A Ge atom (bonded to 2 Si at 2.40 to 2.55 Å and 1 Ge at 2.46 Å; 2.0 Å from the defect's centre; 6.3 Å into the Si0.5Ge0.5 from the interface) at a Ge vacancy (charge 0; 4.9 Å into the Si0.5Ge0.5 from the interface) in a stack of Si₀.₅Ge₀.₅ grown pseudomorphically on Si(001) was studied in HSE06 (remark: one small model of the interface), where its ground-state intrinsic atomic orbital charge q_IAO of Ge equals -0.07 e.

A Ge atom (bonded to 2 Si at 2.33 to 2.35 Å, 1 Ge at 2.42 Å and 1 Sb at 2.60 Å; bonded to the added Sb; 1.9 Å into the Si0.75Ge0.25 from the Si0.75Ge0.25/SiO2 interface at the channel's lower face) at a Si dangling bond (backed by two Ge and one Si) with Sb in place of the Si (charge 0; 0.2 Å into the Si0.75Ge0.25 from the Si0.75Ge0.25/SiO2 interface at the channel's lower face) in a stack of HfO₂/SiO₂ on Si₀.₇₅Ge₀.₂₅(001) pseudomorphically strained to Si was studied in HSE06 (remark: one small model of the interface; the alloy is an ordered stand-in), where its ground-state intrinsic atomic orbital charge q_IAO of Ge equals -0.17 e.